Computed values

r2SCAN+U shifted to the HSE06 gap gives CoLaB3O7 (Cmme, No. 67) a refractive index at long wavelengths of 1.86, an electronic permittivity of 3.45, a refractive index at 589 nm of 1.88, a birefringence at long wavelengths of 0.019, a birefringence at 589 nm of 0.020 and a Abbe number of 56.
r2SCAN shifted to the HSE06 gap predicts that NaPaF5 (C2/c) has a refractive index at long wavelengths of 1.43, an electronic permittivity of 2.04, a refractive index at 589 nm of 1.44, a birefringence at long wavelengths of 0.020, a birefringence at 589 nm of 0.021 and a Abbe number of 68.